Simulation summary

[mBJ] oldhamite (CaS), biaxially strained by +1.2% in the (111) plane (remark: doubtful): calculated band gap = 0.28 eV [measured: unstrained CaS (Fm-3m): band gap 4.4 eV (indirect)]
[PET-OMat-S (machine-learned potential)] LiBeAs (P4/nmm), under uniaxial strain of +2% in the [100] direction, other dimensions fixed: lowest ω_opt(Γ) (< 0 if imaginary) = 109.8 cm^-1
[HSE06@PBE] CdZn5S3Se3 (P3m1), +0.75% shear deformation between [1-100] and [11-20]: calculated band gap = 2.09 eV
[GFN1-xTB (tight binding)] Al3PAs2 (Cm): longitudinal sound velocity v_l (polycrystalline) = 5.732 km s⁻¹, polycrystalline transverse sound velocity = 3.069 km s⁻¹, θ_D from elastic constants = 367.0 K
[r2SCAN] PbO, two-dimensional structure, +6% in-plane uniaxial strain perpendicular to the shortest lattice vector, other dimensions fixed: ionization potential (IP) = 4.65 eV
[HSE06@PBE] α-LiAlO2 (R-3m), uniaxial [1-100] strain of +2.4%: calculated band gap = 7.65 eV
[AM05] Fe3Co2Ni (P4/mmm), -3.6% biaxial strain in the (001) plane, other dimensions held: magnetic moment = 1.98 μB/atom
[PBEsol] MgSiNSb (P3m1), uniaxial [0001] strain of +1%: mean transverse strain ε_trans = -0.140 %
[revPBE] Y2CaSe4 (Fd-3m) (remark: doubtful: it includes the strain energy of another functional's geometry): E_f = -1.88 eV atom⁻¹
[PBEsol] NbTe2, two-dimensional structure (remark: without LO-TO splitting): highest phonon wavenumber at q = 0 (without LO–TO splitting) = 255 cm^-1
[LDA] InGaScAlO6 (Cm), +3% uniaxial strain along [010], other dimensions held (remark: doubtful: it includes the strain energy of another functional's geometry): strain energy E_s = 17.02 meV per atom
[WC] Ni3Si (Pm-3m), at 5 GPa: mean magnitude of the group velocity on the Fermi surface = 1.704 10⁵ m/s
[PBEsol] ScInN2 (P3m1), biaxially strained by -1% in the (0001) plane: strain perpendicular to the (0001) plane = 1.279 %
[PET-MAD-S 1.6 (machine-learned potential)] Ca2PtZn (Amm2), uniaxial [010] strain of -0.8%: average volume per atom = 24.2 A^3/atom
[MACE-MPA-0 (machine-learned potential)] TaMo (R-3m): average volume per atom = 17.1 A^3/atom
[PBEsol] Ca2ZrTiO6 (P4/mmm) (remark: doubtful): CBM effective mass = 0.65 mₑ
[PBEsol] CdZnH2F2 (Cmmm), at 15 gigapascals: cell length a = 5.591 angstrom, length of lattice vector b = 7.204 angstrom, c = 2.946 angstrom, mass per unit volume = 6.096 g/cm3, average nearest-neighbor distance = 1.815 angstrom, minimum first-shell distance around F = 1.905 angstrom
[WC] TaNb3VN5 (R3m), at 8 GPa: calculated band gap = 0.00 eV
[PET-MAD-S 1.6 (machine-learned potential)] Hf2Au (I4/mmm), biaxially strained by -1.5% in the (001) plane: lowest ω_opt(Γ) (< 0 if imaginary) = 87.00 cm^-1
[LDA] Ti3Mo3CN5 (P3m1) (remark: doubtful: it includes the strain energy of another functional's geometry): E_f = -1.20 eV atom⁻¹
[B3PW91] SnSiGe2 (I-42d), -1% uniaxial strain along [001]: calculated band gap = 1.10 eV
[PET-OMAD-S (machine-learned potential)] CuGaSeTe (P4/mmm): average volume per atom = 19.9 A^3/atom
[PBE] Li4Fe2SiGe (P-3m1): E_f = -0.04 eV atom⁻¹
[PBE+D3(BJ)] Mo3ReS8 (Pmm2), uniaxial [010] strain of +1.5%: D(E) averaged from about 0.4 eV below to about 0.4 eV above E_F = 0.239 states/eV per atom